r2SCAN+rVV10 with HSE06 band edges gives an Y atom occupying a B lattice site in hexagonal BN (remark: may be too deep; less sure for a partly filled d or f shell; the host's gap may be too narrow) a (0/1-) CTL above the VBM of 5.03 eV and a (0/1-) CTL below the CBM of 0.49 eV. GGA-PBEsol gives the ledge along [011] on the (100)-oriented surface of Cu [Fm3̄m] (unreconstructed, one layer high, from the vicinal (7 -1 1) surface with terraces 8.8 Å wide) a relaxation-induced lowering of the step energy E_step per repeat unit along the edge of 35 meV, a number of extra broken bonds per step period relative to the terraces (3.03 Å cutoff) of 1, a step-edge repeat length of 2.52 Å and a step height h of 1.78 Å. HSE gives a defect pair of an O interstitial defect and an O interstitial defect in 4H-SiC (4H polytype, charge -1, spin 1/2, about C1 symmetry, nucleus: Si with 1 O at 1.81 Å and 4 C at 1.90 to 2.00 Å, 2.0 Å from the atom with the most spin) (remark: this charge is never the stable one; the isotropic part lacks core polarization) a ²⁹Si A-tensor principal component of least magnitude of 5.59 MHz, a ²⁹Si principal hyperfine coupling constant (intermediate in magnitude) of 13.9 MHz and a largest-magnitude principal component of A(²⁹Si) of 14.6 MHz. r2SCAN-D4//PBE0-D3(BJ) gives the gas-phase reaction Si(OMe)4 + HF → SiF(OMe)3 + MeOH (remark: not checked against measurements; the barrier from the reactants' complex may be much higher) a ΔH‡ (298 K), one step, relative to separated reactants of 41.5 kJ mol⁻¹. r2SCAN with semicore states gives an In atom (bonded to 5 O at 2.09 to 2.18 Å) in InGaZnO₄ in a low-density amorphous state at 4.75 g/cm³ (defect-free, quenched sample 6) (remark: such values missed their lab check, which had only other elements; a learned potential made the glass) a ¹¹⁵In nuclear quadrupole coupling constant (C_Q) of 138 MHz. ωB97M-V//ωB97X-D3(BJ) predicts that the gas-phase insertion Pt(MeCp)(CH3)3 + SiH2 → Pt(SiH2CH3)(MeCp)(CH3)2 (remark: this method missed its lab check on transition metals' reaction enthalpies) has an enthalpy of reaction at 298 K of -347.2 kJ mol⁻¹, a Gibbs free energy change for the reaction at 100 °C and 1 bar of -281.9 kJ mol⁻¹, a Gibbs free energy change for the reaction at 200 °C and 1 bar of -264.8 kJ mol⁻¹, a Gibbs free energy change for the reaction at 300 °C and 1 bar of -247.9 kJ mol⁻¹ and a Gibbs free energy change for the reaction at 400 °C and 1 bar of -231.2 kJ mol⁻¹. r2SCAN on r2SCAN+rVV10 geometries gives an N atom (in H8NSi3; bonded to 3 Si, and to Al of the surface) of reacted trisilylamine (split into H8NSi3 (on Al and O) and H (on Al)) on pristine (0001) facet of α-phase Al₂O₃ (coverage 0.73 per nm²) (remark: other products may be lower) an initial-state Bader charge of N (no core hole) of -2.33 e, a final-state partial charge on N from Bader analysis, including the charge of the core hole of -1.75 e and a number of electrons gained by the adsorbate on core-hole formation from Bader analysis, which overestimates the charge transfer of 0.17. ωB97X-D3(BJ) predicts that gaseous SiH3(NHtBu)⁺ (doublet, cation of: (tert-butylamino)silane) has an E_ZPE of 4.454 eV. HSE06-D3(BJ)//r2SCAN+rVV10 predicts that the etch step (*Ge)(*GeH)(*Si)SiH + H(g) → (*Ge)(*GeH)SiH2 + *Si• (H• breaking the Si-Si back bond) on Si₀.₅Ge₀.₅(100)-(2×1):H (one H per dimer atom) (at a site with one Si that starts bonded to H at 1.49, Si at 2.36, Ge at 2.40 and Ge at 2.45 Å, whose 2.36 Å bond breaks, 1.22 nm² cell) (remark: its k-points omit Γ, so the gap may be too wide; one random arrangement of the alloy) has a theoretical thin-slab energy gap before the reaction step, taking surface states into account of 2.07 eV, an E_HOMO − E_vac of the slab before reaction of -5.27 eV, a lowest unoccupied level of the slab relative to the vacuum level before reaction of -3.20 eV and a theoretical thin-slab band gap including surface states with the products adsorbed of 1.16 eV. PBE0-D3(BJ)//ωB97X-D3(BJ) predicts that the gas-phase dissociative ionization e⁻ + ZnMe(SMe) → Zn(SMe) + CH3⁺ + 2 e⁻ (remark: not checked against measurements) has a thermochemical threshold at 0 K of 12.98 eV. ωB97M-V/SMD//B3LYP-D4 predicts that the aqueous oxidation of the Si-H bond of Si-H on the dimer of a nine-atom cage cut from Si(100) and capped with H (a cluster model of silicon) by peracetic acid (3 further explicit waters, etchant at 1 mol/L, one-step oxidation) (remark: this method missed its lab check) has a G(reactant complex) − G(separated reactants) at 25 °C of 22.9 kJ mol⁻¹ and a Gibbs free energy of the product complex relative to the separated reactants at 25 °C of -389.2 kJ mol⁻¹. r²SCAN predicts that B2 ScAg [Pm3̄m] (remark: not checked against measurements) has a squared Drude plasma energy of 29.0 eV². r2SCAN+rVV10 predicts that the reaction BH3(g) + H* → BH2* + H2(g) (exchange with a surface group; the two bonds swap partners) at a surface Si atom on (110) face of silicon capped with hydrogen atoms (1.25 nm² cell) (remark: not checked against measurements) has an E_ads of the unreacted molecule (negative = bound) of -0.82 eV, a net reaction energy including product desorption, from separated reactants to separated products of 0.05 eV, an energy of reaction from isolated reactants to adsorbed products, before any product desorbs of 0.02 eV and an E_des of the gaseous product of 0.03 eV. r2SCAN+rVV10 gives the etch step *HfBr3 + HBr(g) → *HfBr3-Br + H (on 1 O) (HBr splitting its H-Br bond; once the site has reacted with 3 HBr) on bare amorphous HfO2 (1.19 nm² cell) (remark: one patch of a glass that a learned potential made) a ZPVE correction to the adsorption energy before reaction of 0.03 eV. r2SCAN+rVV10//rev-vdW-DF2 gives CH₃NH(ads) → CH₃N(ads) + H(ads) on Si-terminated tetragonal WSi₂(112) (remark: the same calculation in rev-vdW-DF2 missed its lab check; the surface itself rearranges) a forward activation barrier from the adsorbed reactant of 1.64 eV. HSE06 ΔSCF on r2SCAN geometries gives an O atom (neighbours Zn at 1.93 Å (which has 4 O), Zn at 1.94 Å (4 O), In at 2.01 Å (5 O), Zn at 2.16 Å (5 O)) in a-InGaZnO (In:Ga:Zn = 4:1:1) (defect-free, quenched sample 1) (remark: not checked against measurements; a learned potential made the glass) an O 1s chemical shift in binding energy, referenced to the average of all O sites in the defect-free film of 0.00 eV. RPBE on rescaled rev-vdW-DF2 geometries gives outward diffusion of O at the Rh(111) surface (the most weakly bound atom of an adsorbed layer of 10.6 O atoms/nm² (6 per cell), with the others left on the surface, from its most stable site up to 2.15 Å deep to that on the surface) (remark: not checked against measurements; the saddle leads to a state with a displaced host atom) an overall ΔE‡ (no ZPE correction) of 0.39 eV. BEEF-vdW on rescaled rev-vdW-DF2 geometries gives substitutional Cl at the Si site 2.6 Å below the Si/Ti-terminated Ti₅Si₃(0001) surface (remark: the same calculation in rev-vdW-DF2 missed its lab check on pure metals) an E_f(Cl_Si) vs. HCl(g) − 0.5 H₂(g) and solid Si of 2.40 eV and an impurity segregation energy, E(this site) − E(same site type 5.1 Å deep) of -0.04 eV. B2GP-PLYP-D3(BJ)//ωB97X-D3(BJ) gives the gas-phase dissociative ionization e⁻ + SnMe2 → SnMe + CH3⁺ + 2 e⁻ (remark: not checked against measurements) a thermochemical threshold at 0 K of 12.09 eV. ωB97M-V without VV10//ωB97X-D3(BJ) predicts that gaseous AlF(NH2) (name: amidofluoroaluminium) (remark: not checked against measurements) has a static electronic polarizability (α_xx + α_yy + α_zz)/3 of 6.50 Å3. PBE0-D3(BJ) predicts that the gas-phase reaction Ni(EtCp)2 + NH3 → Ni(EtCp)(NH2) + EtCpH (remark: not checked against measurements; the saddle lies below the separated products; the barrier from the reactants' complex may be much higher) has a ΔH‡ (298 K), one step, relative to separated reactants of 114.8 kJ mol⁻¹ and a single-step activation entropy from isolated reactants at T = 298 K, p = 1 bar of -149 J/(mol K). PBE0-D3(BJ)//ωB97X-D3(BJ) predicts that gaseous Ir(C5Me5)(C2H4)2 (name: bis(ethylene)(pentamethylcyclopentadienyl)iridium) (remark: not checked against measurements) has a vertical ionization potential of 6.83 eV and an adiabatic ionisation potential (AIP) of 6.41 eV. r2SCAN+rVV10 predicts that MeOH adsorbed on α-cristobalite SiO2(101) with 4.9 single silanols per nm² (coverage 0.61 per nm², intact) (remark: this method missed its lab check) has an adsorption energy, negative when adsorption is favourable of -0.82 eV. r2SCAN ΔSCF on r2SCAN+rVV10 geometries gives a surface Ru atom (bonded to 9 Ru, and to F of the adsorbate; 1.2 Å below the adsorbate-free surface's top heavy atom; one of 2 alike) beside intact adsorbed HfF4 on Ru(0001) surface with a 1/4 ML p(2×2) oxygen adlayer in hcp hollow sites (coverage 0.99 per nm²) (remark: its lab check passed, but had no case like this) a Ru 3d5/2 binding energy (referenced to the Fermi level, calibrated to one measured line) of 279.65 eV, a XPS chemical shift of Ru 3d5/2 from the substrate component of -0.35 eV, an initial-state contribution to the Ru 3d5/2 core-level shift relative to the substrate peak of -0.29 eV and a relaxation contribution to the Ru 3d5/2 chemical shift with respect to the substrate peak of -0.06 eV. PBEsol + Boltzmann transport with a constant relaxation time predicts that LaPdO3 [Pnma] (r2SCAN structure, axes c < a < b) (remark: the same calculation in r2SCAN missed its lab check on Hall coefficients for a constant mean free path; the mean Hall coefficient's sign depends on the scattering that is assumed; so anisotropic that a polycrystal's value can lie far from the mean) has a 295 K ordinary Hall coeff. (low field, B along a, − for electrons, + for holes) of 0.007 ×10⁻¹⁰ m³/C, a low-field ordinary Hall constant at 295 K for a field applied along the b direction (positive if hole-like) of 2.50 ×10⁻¹⁰ m³/C, an ordinary weak-field Hall coefficient at 295 K with the field along the c axis (negative for electron-like carriers) of 0.799 ×10⁻¹⁰ m³/C and a direction-averaged ordinary low-field Hall coefficient R_H at 295 K (negative for electrons) of 1.10 ×10⁻¹⁰ m³/C. GGA-PBEsol gives interstitial H in a Pt(111)/m-HfO₂(010)/Pt(111) stack (3.8 Å inside the electrode from interface 1, 9.4×10¹³ per cm²) (remark: one site in one model; only metastable here; not checked against measurements) a defect formation energy, E_F set by the metal electrode, μ from the total energy of the H₂ molecule of 0.23 eV. scalar-relativistic r2SCAN gives a two-atom system of uncharged Ca and I in free space (lowest electronic state found, head-on collision, by centre-of-mass energy) (remark: not checked against measurements) a distance of closest approach at 1 eV of 2.073 Å, a distance of closest approach at 3 eV of 1.981 Å, a distance of closest approach at 10 eV of 1.781 Å, a distance of closest approach at 30 eV of 1.506 Å, a distance of closest approach at 100 eV of 1.167 Å and a distance of closest approach at 300 eV of 0.872 Å. rev-vdW-DF2 predicts that Al grown pseudomorphically on Au(110) (remark: the same calculation in r2SCAN+rVV10 missed its lab check on wetting; includes a change of the substrate itself; a form with a torn or sheared substrate is lower) has an energy per atom to add ML 1, referenced to strain-free bulk metal (negative if wetting) of -0.80 eV, an energy change per atom on transferring metal from its unstrained bulk to monolayer 2 of 0.13 eV, a first-monolayer wetting energy per unit area relative to the bulk metal (negative = wetting) of -1.06 J m-2, a −E_ads per atom for the first monolayer, relative to free atoms (positive = bound) of 4.15 eV and an energy change per atom on swapping the first monolayer with the substrate's outermost layer of -0.11 eV. ωB97X-D3(BJ) gives gaseous TeMe(SMe)⁻ (doublet, anion of: (methanethiolato)(methyl)tellurium) a Te partial atomic charge (Hirshfeld) of -0.32 e, a net Hirshfeld charge on the Me ligand of -0.17 e, a Hirshfeld charge on the methanethiolato ligand of -0.52 e, a Hirshfeld spin population on the Te atom of 0.57, a Hirshfeld-partitioned spin population of the methyl fragment of 0.03 and a Hirshfeld spin population on the methanethiolato ligand of 0.40. RPBE on rescaled r2SCAN geometries gives a free-standing 0.68 nm thick (110) film of Ir [Fm-3m] (5 atomic layers, with 9.5 H atoms/nm² adsorbed in an ordered layer on the top face) (remark: functionals differ widely on its moments) a DOS(E_F) normalised by the number of atoms in the conductor of 1.73 states/(eV atom). DD-PBE0 gives O vacancy in amorphous In–Ga–Zn–O with a cation ratio In:Ga:Zn of 2:1:2 (remark: a learned potential made the glass; not checked against measurements; leaves out sites that trap nothing; some of its traps are shallow in r2SCAN, and may ionise in a larger cell) a SD of the (+2/0) CTL over sites of 0.40 eV, a standard deviation of the (+2/0) charge transition level over sites, after any downhill hop in each charge state of 0.40 eV and a standard deviation over sites of the +2/0 transition level, both charges at one site of 0.30 eV. ωB97M-V//ωB97X-D3(BJ) predicts that the gas-phase ligand exchange Pt(CH3)2(CO)2 + SiH2Cl2 → Pt(CH3)Cl(CO)2 + SiH2ClCH3 (remark: not checked against measurements) has an enthalpy of reaction at 298 K of -13.6 kJ mol⁻¹, a Gibbs free energy change for the reaction at 100 °C and 1 bar of -15.1 kJ mol⁻¹, a Gibbs free energy change for the reaction at 200 °C and 1 bar of -15.6 kJ mol⁻¹, a Gibbs free energy change for the reaction at 300 °C and 1 bar of -16.1 kJ mol⁻¹ and a Gibbs free energy change for the reaction at 400 °C and 1 bar of -16.7 kJ mol⁻¹.